Compound & System & Method & Remark & Transition-state destabilization relative to the clean surface, both energies referenced to the gas (positive = less stable) [eV] \\
\hline
reaction Ir(C2H4)2(acac)* → Ir(C2H4)(acac)* + C2H4* on Ir(211) precovered with 2.2 B per nm² & 1.82 nm² cell, acac: acetylacetonate & RPBE//rev-vdW-DF2 & DFT didn't follow the whole path; the clean surface's value is doubtful & 0.17 \\
adsorbed CH$_{3}$OH splitting into adsorbed CH$_{3}$ and OH on Rh(111) predosed with 1.9 (Cp) per nm² & supercell area of 1.57 nm² & r2SCAN+rVV10//rev-vdW-DF2 & the same calculation in rev-vdW-DF2 missed its lab check on clean surfaces' barriers; a lower path, on which other bonds change too, may exist; the slab's lower magnetic state isn't used; it binds differently on the clean surface; the clean surface's cell may differ in width & 0.29 \\
elementary step CH$_{3}$OH* → CH$_{2}$OH* + H* over Mo(321) in the presence of 1.2 adsorbed PhEt molecules per nm² & 1.67 nm² cell, PhEt: ethylbenzene & RPBE//rev-vdW-DF2 & the clean surface's cell may differ in width & 0.25 \\
reaction Ru(CH2CHCH2)2(cod)* → Ru(CH2CHCH2)(cod)* + CH2CHCH2* on Ru(0001) precovered with 7.5 O per nm² & 1.59 nm² cell, cod: 1,5-cyclooctadiene & optB88-vdW//rev-vdW-DF2 & the same calculation in rev-vdW-DF2 missed its lab check on clean surfaces' barriers; the saddle is mainly another motion than the bond's breaking; the clean surface's value is doubtful & 0.50 \\
the reaction Si2H6* → SiH3SiH2* + H* on Ni/Si-terminated NiSi(111) precovered with 1.9 (EtCp) per nm² & 1.54 nm² cell & RPBE//rev-vdW-DF2 & it binds differently on the clean surface; the clean surface's cell may differ in width; the clean surface's value is doubtful & 0.28 \\
loss of NO from adsorbed Co(CO)$_{3}$(NO), giving Co(CO)$_{3}$* and NO*, on Si-terminated CoSi$_{2}$(111) already carrying 5.4 CH$_{3}$ per nm² & supercell area of 1.12 nm² & rev-vdW-DF2 & this method missed its lab check on clean surfaces' barriers; the surface itself rearranges; the clean surface's value is doubtful; it binds differently on the clean surface & -0.68 \\
dissociation of adsorbed SiH$_{3}$Cl into SiH$_{3}$* and Cl* on Si-terminated NiSi$_{2}$(111) bearing 7.8 CO per nm² & supercell area of 1.15 nm² & RPBE//rev-vdW-DF2 & the layer has a lower arrangement that the search missed; the surface itself rearranges; counts from the reactant's rearranged layer; the top may be too high, as its layer is in a higher form than the reactant's; the layer is metastable; it binds differently on the clean surface & 0.56 \\
Al(CH$_{3}$)$_{3}$* → Al(CH$_{3}$)$_{2}$* + CH$_{3}$* on the (110) face of IrAl, Al/Ir-terminated, with 9.8 F nm⁻² preadsorbed & supercell area of 1.02 nm² & optB88-vdW//rev-vdW-DF2 & the same calculation in rev-vdW-DF2 missed its lab check on clean surfaces' barriers; the layer has a lower arrangement that the search missed; the surface itself rearranges; the layer rearranges into a higher form than its reference, and a lower one may exist; the search may have missed a lower arrangement of the layer; may include a further rebuilding of the surface; the clean surface was searched harder than the layer; an earlier saddle may be higher; the clean surface's value is doubtful; it binds differently on the clean surface & -0.50 \\
reaction NbH3Cp2* → NbH2Cp2* + H* on Si-terminated NbSi2(10-12) precovered with 4.9 I per nm² & supercell area of 2.05 nm² & optB88-vdW//rev-vdW-DF2 & the same calculation in rev-vdW-DF2 missed its lab check on clean surfaces' barriers; the surface itself rearranges; it binds differently on the clean surface & 0.55 \\
the reaction Cu(dmap)2* → Cu(dmap)* + dmap* on Al-terminated θ-CuAl2(001) precovered with 2.7 CH3CH(CH2)CH3 per nm² & 1.83 nm² cell, dmap: 1-dimethylamino-2-propoxide & optB88-vdW//rev-vdW-DF2 & the same calculation in rev-vdW-DF2 missed its lab check on clean surfaces' barriers; the surface itself rearranges; the layer rearranges into a higher form than its reference, and a lower one may exist; the search may have missed a lower arrangement of the layer; it binds differently on the clean surface; the clean surface's value is doubtful & 0.34 \\
reaction Ni(iPr-amd)2* → Ni(iPr-amd)* + iPr-amd* on Al/Ni-terminated NiAl(110) precovered with 12.2 Al per nm² & 1.64 nm² cell, iPr-amd: N,N'-diisopropylacetamidinate & r2SCAN+rVV10//rev-vdW-DF2 & the same calculation in rev-vdW-DF2 missed its lab check on clean surfaces' barriers; the saddle has no imaginary mode on a rigid slab; the surface itself rearranges; the clean surface was searched harder than the layer; it binds differently on the clean surface & -0.90 \\
dissociation of adsorbed TaI$_{5}$ into TaI$_{4}$* and I* on Si-terminated TaSi$_{2}$(10$\bar{1}$2) bearing 3.9 N(CH$_{3}$)$_{2}$ per nm² & supercell area of 1.53 nm² & r2SCAN+rVV10//rev-vdW-DF2 & the same calculation in rev-vdW-DF2 missed its lab check on clean surfaces' barriers; the surface itself rearranges; the clean surface was searched harder than the layer; it binds differently on the clean surface; the clean surface's value is doubtful & 2.03 \\
dissociation of adsorbed Ni(CH$_{2}$CHCH$_{2}$)$_{2}$ into Ni(CH$_{2}$CHCH$_{2}$)(CH$_{2}$CCH$_{2}$)* and H* on Ni-terminated δ-Ni$_{2}$Si(100) (lattice parameters b < a < c) bearing 13.4 Si atoms per nm² & supercell area of 1.05 nm² & rev-vdW-DF2 & this method missed its lab check on clean surfaces' barriers; the barrier may be far too high, as the path may not begin at the reactant's lowest pose; the surface itself rearranges; the clean surface was searched harder than the layer; DFT didn't follow the whole path; it binds differently on the clean surface & 0.76 \\